Within rev-vdW-DF2, the neutral point defect V_Nb (next to 3 S and 3 Se) in trigonal ordered NbS1.5Se0.5 (space group P3m1) (24-atom supercell) is found to have a density of states within about 0.4 eV of the Fermi energy of 0.576 states/eV per atom.
the tetragonal yttrium oxide chloride (100) surface (space group P4/nmm) (thickness t = 9.8 Å) was studied in PBE0@PBE, where its ionization energy equals 7.50 eV.
The (11-20) surface of Cd2HgSeTe2 (space group P3m1) (9.0 Å film) was studied in PBEsol, where its ionization energy equals 5.24 eV.
The (010) surface of AlGaPAs (space group Pmc21) (6.8 Å film) was studied in PBEsol, where its ionization energy equals 5.17 eV.
Within PBE+D4, a freestanding sheet of rhombohedral dithallium oxide (space group R-3m) (1-layer) (remark: doubtful: it includes the strain energy of another functional's geometry) is found to have a heat of formation of -0.48 eV atom⁻¹.
Within SCAN, the neutral point defect V_N (site 3 of 3) in orthorhombic HfZrTiN3 (space group Imm2) (30-atom simulation cell, with respect to the elemental phases) (remark: doubtful: it includes the strain energy of another functional's geometry) is found to have a formation energy of 3.52 eV.
The point defect P_C in rhombohedral NbVCO (space group R3m) (x_P = 14.3%) was studied in LDA, where its density of states within about 0.4 eV of the Fermi energy equals 0.520 states/eV per atom.
Within PBE, the trigonal PbAs2O6 (11-20) surface (space group P-31m) (thickness t = 10.0 Å) is found to have an electron affinity of 4.47 eV.